Task: estimate the RPBE//rev-vdW-DF2 result for SiH2OH(a) → SiH2(a) + OH(a) on the (110) face of CsCl-prototype RuSi terminated by both Ru and Si (remark: the saddle is mainly another motion than the bond's breaking).
Answer: activation energy from the adsorbed reactant 1.40 eV

Task: estimate the RPBE-D3//r2SCAN+rVV10 result for CH3F adsorbed on the α-cristobalite SiO2 (101) surface with 2.4 OSiMe3 nm⁻² and 2.4 OH nm⁻² (molecularly adsorbed at 0.61 per nm²) (remark: not checked against measurements; one of several forms of this termination).
Answer: ΔE_ads (negative means binding) -0.32 eV

Task: estimate the RPBE on rescaled r2SCAN geometries result for a free-standing 1.1 nm thick (100) film of Mo (molybdenum) (No. 229) (7 atomic layers thick, top surface covered by an ordered fluorine overlayer at 10.1 atoms nm⁻²) (remark: not checked against measurements).
Answer: [E(slab + n F) − E(slab) − (n/2) E(F2)]/n without ZPE -4.02 eV

Q: What does HISS give for a dangling bond of Si3≡Si• type near the Si(001)/Si2N2O interface (1.0 Å into Si from interface 2, EF = E_VBM(Si), H2 molecule reference) (remark: one site in one model; not checked against measurements)?
A: The formation energy of the defect in charge state +1 relative to the same site passivated by hydrogen is 1.02 eV, the formation energy of the defect in charge state 0 relative to the same site passivated by hydrogen is 1.10 eV and the formation energy of the defect in charge state -1 relative to the same site passivated by hydrogen is 2.36 eV.

Q: What does r2SCAN+rVV10 give for an N atom (bonded to 2 C and Si, and to Si of the surface) of intact adsorbed SiMe3(NMe2) on Si(100)-(2×1), with one F on each dimer atom (coverage 0.85 per nm²)?
A: The shortest N–C bond is 1.49 angstrom, the length of the longest nitrogen–carbon bond is 1.50 angstrom, the nitrogen–silicon bond length is 1.89 angstrom, the adsorbate–substrate bond distance d(N–Si) is 2.00 angstrom and the vertical offset Δz from the highest non-H atom of the pre-adsorption surface is 0.7 angstrom.

Task: estimate the HSE06 result for 6.25 cat.% Sr-doped tetragonal (P42/nmc) ZrO2 with charge-compensating vacancies on 3.12% of the oxygen sites and the dopants filling consecutive cation planes perpendicular to the c axis of the polar phase (supercell of Zr30Sr2O62, σij = 0 for all components) (remark: not checked against measurements; the tetragonal cell is distorted, and is tetragonal only on average).
Answer: smallest pseudocubic lattice constant 5.125 angstrom, intermediate edge length of the pseudocubic cell 5.143 angstrom and longest pseudocubic lattice parameter 5.176 angstrom

Task: estimate the r2SCAN result for substitutional As on Si sites at the (113) twin boundary of C54-TiSi2 (substitution at the Si position 3.5 Å out of the GB plane, 1 solute/0.72 nm², a-axis shortest, c-axis longest) (remark: not checked against measurements).
Answer: E_seg relative to a substitutional site in bulk TiSi2 (negative if bound) 0.09 eV

Q: What does vdW-DF2 give for Pt(MeCp)Me3 adsorbed on bare NiAl(110) (molecularly adsorbed at 1.08 per nm²) (remark: the same calculation in r2SCAN+rVV10 missed its lab check)?
A: The ΔE_ads (negative means binding) is -0.52 eV.

Task: estimate the PBE0-D3(BJ)//ωB97X-D3(BJ) result for the gas-phase dissociative ionization e⁻ + AlH2(OEt) → AlH(OEt)⁺ + H + 2 e⁻ (remark: not checked against measurements).
Answer: thermodynamic threshold (T = 0 K) 10.23 eV

Q: What does HSE06 give for Y on Ga's site in ZnInGaO4 (R3m) (ordered model, neutral)?
A: The d(Y–O) for the 3 closest O atoms is 2.11 angstrom, the Y–O stretching force constant for the 3 nearest O neighbors is 10.9 eV/Å², the distance between Y and its 4th closest O neighbour is 2.17 angstrom, the k_stretch(Y–O) for the 4th nearest O is 6.9 eV/Å², the distance between Y and its 5th closest O neighbour is 2.18 angstrom and the k_stretch(Y–O) for the 5th nearest O is 6.6 eV/Å².

Q: What does vdW-DF2 give for H2O adsorbate on a clean RuAl(110) substrate (molecularly adsorbed at 1.00 per nm²)?
A: The shortest bond length between an O atom of the adsorbate and an Ru atom of the surface is 2.48 angstrom.

Task: estimate the DD-PBE0 on HSE06 geometries result for the Ni_In defect in cubic indium(III) oxide (charge 0, spin 1/2, on the In site with 6 O at a mean 2.18 Å, about Ci symmetry, nucleus: Ni with 6 O at 1.96 to 2.18 Å, part of the defect and with the most spin) (remark: not checked against measurements).
Answer: nickel-61 quadrupolar coupling constant CQ -34.0 MHz

Task: estimate the RPBE on r2SCAN+rVV10 geometries result for a shorted capacitor of polar (Pca21) HfO2 (001) between IrAl(110) electrodes (8 cation planes thick, CsCl-type IrAl strained to fit the film, abrupt single-domain model, polarization counted from cubic fluorite) (remark: the same calculation in HSE06 missed its lab check; sensitive to the k-mesh).
Answer: Schottky barrier for electrons ΦBn (P away from the contact) 2.35 eV, electron barrier Φe at the interface with positive bound polarization charge 2.36 eV, EF − EV at the interface that the polarisation points away from 2.23 eV and hole Schottky barrier height with polarization pointing toward the interface 2.22 eV

Task: estimate the RPBE//r2SCAN+rVV10 result for the reaction PH3(g) → PH2* + H* (dissociative adsorption) at the two atoms of one dimer (bare As and bare As) on clean GaAs(001)-β2(2×4) (the dimer is a top one, 2.55 nm² cell) (remark: not checked against measurements).
Answer: pre-reaction adsorption energy, negative when bound -0.15 eV and energy change on going from the separated reactants to the product 0.79 eV

Q: What does r2SCAN ΔSCF on r2SCAN+rVV10 geometries give for a Cl atom (in BCl2; bonded to B, and to Ru of the surface) of reacted BCl3 (split into BCl2 (on O and Ru) and Cl (on Ru)) on Ru(0001)-p(2×2)-O (θ = 1/4, hcp sites) (adsorbate coverage of 0.99 per nm²) (remark: not checked against measurements; other products may be lower)?
A: The Cl 2p3/2 core-level shift (CLS) from Cl bound to B in gas-phase BCl3 after conversion to the vacuum scale by adding the adsorbate-free surface's work function is -2.15 eV, the initial-state component of the Cl 2p3/2 binding energy shift with respect to Cl bound to B in gaseous BCl3, vacuum-referenced by adding the adsorbate-free surface's work function is 0.61 eV and the screening term in ΔEB(Cl 2p3/2) relative to B-bound Cl in BCl3(g), with the adsorbate-free work function φ added to the Fermi-referenced EB is -2.76 eV.

Task: estimate the LAK on r2SCAN geometries result for an In atom (bonded to 6 O at 2.08 to 2.63 Å) in a-In–Ga–Zn–O with cation ratio In:Ga:Zn = 2:1:2 (defect-free quenched configuration #2) (remark: such values missed their lab check, which had only other elements; a learned potential made the glass).
Answer: ¹¹⁵In C_Q -129 MHz

Task: estimate the CCSD(T)//ωB97X-D3(BJ) result for the gas-phase dissociative electron attachment e⁻ + GeH(OMe)2 → Ge(OMe)2⁻ + H (remark: not checked against measurements).
Answer: thermodynamic threshold (T = 0 K) 0.86 eV

Q: What does RPBE + transition-state theory with a kT/h prefactor give for a Si dangling bond (backed by three Si) near the interface of HfO2/SiO2 on Si(001) (0.6 Å into the Si from interface 4, the lower (001) face of Si against SiO2, total charge 0, reaction: Si-H → bare Si + H on a nearby anion) (remark: one path at one site in one model; the products have a lower arrangement; the same calculation in HSE06 missed its lab check)?
A: The zero-point-corrected log10 of the reverse reaction rate in s⁻¹ at 125 °C is 10.7 and the zero-point-corrected log10 of the reverse reaction rate in s⁻¹ at 400 °C is 11.8.

Q: What does RPBE + transition-state theory with r2SCAN vibrations give for Pd-Al divacancy in Pd2Al3 (No. 164) (remark: the same calculation in r2SCAN missed its lab check on diffusion in compounds; a lower path may exist; an unusually large prefactor, for which the harmonic approximation is untested)?
A: The log10 D_defect (cm²/s) at 300 °C, in-plane (⊥ c) is -10.3.

Q: What does LAK on r2SCAN geometries give for P-doped Si3Ge (P-4m2, 2.08% of Si sites substituted, 7.5×10²⁰ cm⁻³) (ordered alloy, periodic array of neutral dopants, site beside 4 Si, at the undoped r2SCAN lattice, site symmetry -42m, no spin-orbit coupling) (remark: not checked against measurements; another form is close in energy, and other methods may prefer it)?
A: The ratio of doped to pristine band group velocity at the Fermi level, with supercell folding corrected for is 0.97, the unfolded-band spectral weight at kF is 95 %, the proportion of the band's wavefunction weight on P sites at E = EF is 5.2 % and the host band weight on the substitution site before doping (at the Fermi surface) is 1.6 %.

Q: What does LDA give for Mg-substituted wurtzite ZnO (66.7% cation-site substitution) (no applied stress, one SQS realization with cell contents Mg32Zn16O48) (remark: not checked against measurements)?
A: The a is 3.229 angstrom and the unit-cell edge c is 5.060 angstrom.

Q: What does vdW-DF2 give for SiMe2Cl2 adsorbed on bare Cu(111) (coverage 1.14 per nm², reacted: split into SiC2H6Cl (on Cu) and Cl (on Cu), 1 Si-Cl bond opened) (remark: the same calculation in r2SCAN+rVV10 missed its lab check; other products may be lower)?
A: The adsorption energy of the reacted state relative to the gas-phase molecule (negative if exothermic) is -0.22 eV.

Task: estimate the TASK on r2SCAN+rVV10 geometries result for hexagonal 2H-WSe2 (P63/mmc) with Se sites 1.56% occupied by P (5.0×10²⁰ dopants/cm³) (periodically doped bulk layered solid, neutral dopants, cell held at the pristine r2SCAN+rVV10 size and shape, no spin-orbit interaction) (remark: the same calculation in HSE06 missed its lab check).
Answer: optical m* (undoped host, RBA, same hole density p) 0.836 m0 and unscreened plasma energy Ep for an equal density of holes in the frozen band structure of the undoped crystal 0.912 eV

Q: What does transition-state theory on r2SCAN+rVV10 give for the reaction ethanedithiol → C2H5S2* + H* (ethanedithiol = 1,2-ethanedithiol) on clean W(110) (1.13 nm² surface unit cell, gas-phase pressure of 10 Pa) (remark: this method missed its lab check on sticking probabilities; an upper limit; no saddle was found)?
A: The log10 of the fraction of impinging molecules that react at 250 °C is 0.0.

Q: What does rev-vdW-DF2 give for NH2_Se defect in free-standing single-layer 2H-WSe2 (remark: a lower bound, as the guest's own compounds aren't counted; not checked against measurements)?
A: The neutral formation energy, W-rich, with N from N2 gas and H from H2 gas is 0.38 eV and the neutral formation energy, Se-rich, with N from N2 gas and H from H2 gas is 1.12 eV.

Task: estimate the BEEF-vdW on rescaled rev-vdW-DF2 geometries result for the NiSi2(111) slab with one Ag atom substituted at the Ni site 0.7 Å below its Si-terminated surface (silver relaxes away from the ideal site) (remark: the same calculation in rev-vdW-DF2 missed its lab check on pure metals; reference state: metastable, as a structure with a displaced host atom lies lower).
Answer: solute segregation energy (zero at the corresponding site 3.8 Å deep, negative where this site is more stable) -1.46 eV

Task: estimate the r2SCAN result for near-interface V_O, SiO2 on the polar faces of Al0.25Ga0.75N (1.0 Å into the amorphous SiO2 from interface 1, the metal face, (0001), of Al0.25Ga0.75N against SiO2, total charge 0, reaction: the O vacancy + H2 → 2 H on its cations) (remark: one path at one site in one model; the reactants have a lower arrangement; not checked against measurements).
Answer: EIS relative to neutral site + H2(g) 0.56 eV

Task: estimate the r2SCAN-D4//ωB97X-D3(BJ) result for the gas-phase ion-pair formation e⁻ + Hf(OtBu)4 → Hf(OtBu)3⁺ + OtBu⁻ + e⁻ (remark: not checked against measurements).
Answer: thermodynamic threshold (T = 0 K) 8.92 eV

Q: What does HSE06-D3(BJ)//r2SCAN+rVV10 give for the reaction O-H* + Ru(acac)2(CO)2 → O-Ru(acac)(CO)2* + Hacac (Ru(acac)2(CO)2 = bis(acetylacetonato)dicarbonylruthenium) on OH-covered Cu2O(100) (5.6 bridging OH per nm²), a model for native Cu oxide (1.43 nm² surface unit cell) (remark: r2SCAN+rVV10 missed its lab check on barriers; a higher saddle may lie on the way; an unconfirmed saddle)?
A: The barrier height measured from the adsorbed state is 1.08 eV and the transition-state energy relative to the separated reactants is -0.12 eV.

Task: estimate the r2SCAN on r2SCAN+rVV10 geometries result for the reaction B-C + H2O → B-OH + H-C of one molecule with one B-C bond in Si28B24N54C8H10 model of amorphous SiBCN with 8 at.% hydrogen (averaged over 3 representative bonds) (remark: barely checked against measurements; the glass is a bond-switching model; this glass's gap and easiest reactions may be those of defects; probably about 0.2 eV too low, to judge by coupled cluster on molecules; many such bonds gave no path; at some sites a higher saddle may lie on the way).
Answer: E(TS) − E(free molecule) − E(empty glass) 1.34 eV and barrier to reaction from the molecule's energetically most favourable state beside the bond 1.76 eV

Task: estimate the rev-vdW-DF2 result for one Cs atom on free-standing monolayer 1H-TaS2 with two S vacancies, one in each face and as close as they can be (at the transition state for passing through).
Answer: perpendicular distance from the mid-plane of the sheet 0.02 angstrom, QTAIM charge of Cs 0.62 e, Hirshfeld magnetic moment of Cs 0.00 Bohr magnetons, N↑ − N↓ 0 Bohr magnetons, minimum Cs–Ta distance 2.91 angstrom and minimum Cs–S distance 3.08 angstrom

Q: What does r2SCAN+rVV10 give for layered hexagonal ZnO alloyed with Mg (16.7% of the cation sublattice), flat layers imposed (0% biaxial strain relative to the wurtzite phase's (0001) plane, one Zn40Mg8O48 SQS cell)?
A: The ECN(Zn) is 3.2, the average first-shell bond length of Zn is 1.879 angstrom, the ECN(Mg) is 4.0, the average first-shell bond length of Mg is 1.922 angstrom, the ECN(O) is 3.3 and the average first-shell bond length of O is 1.886 angstrom.